First-principles data

At the r²SCAN level, an In atom (bonded to 5 O; to 6 O without the defect; 2.54 Å from the defect) at an O vacancy holding one H (charge +1; as H on metal; the missing O was bonded to 2 In, 1 Ga and 1 Zn; nearest metals Ga at 2.0 Å, In at 2.0 Å, In at 2.5 Å, Zn at 2.8 Å and Zn at 3.5 Å) in a-InGaZnO4 (low density, 4.75 g/cc) (remark: such values missed their lab check, which had only other elements; a learned potential made the glass) shows a ¹¹⁵In quadrupole coupling C_Q (eQV_zz/h) of 286 MHz and a ηQ of 0.43.
At the HSE06 ΔSCF on r2SCAN+rVV10 geometries level, a C atom (in C12H16HfN; bonded to 3 H and C; one of 2 alike) of the adsorbed product of the step O-Hf(MeCp)2(OMe)* + NH3 → O-Hf(MeCp)2(NH2)* + MeOH (earlier: Hf(MeCp)2Me(OMe) binds at O-H and loses Me as CH4) on α-cristobalite SiO2 (101) with silanol number αOH = 4.9 nm⁻² (single silanols) (coverage 0.61 per nm²) (remark: not checked against measurements; the product may have lower forms) shows a core-level C 1s binding-energy shift (relative to C bonded to 3 H and C in gaseous Hf(MeCp)2Me(OMe)) of 0.37 eV.